Computed values

| Formula | System | Functional | Remark | N–Hf bond length of the newly formed bond in the product [angstrom] |
|---|---|---|---|---|
| a-HfO<sub>2</sub> (F coverage: 6.7 nm⁻²) | reaction F* + aniline → NHPh* + HF, supercell area of 1.19 nm² | r²SCAN+rVV10 | one patch of a glass that a learned potential made; the slab has a lower form | 2.33 |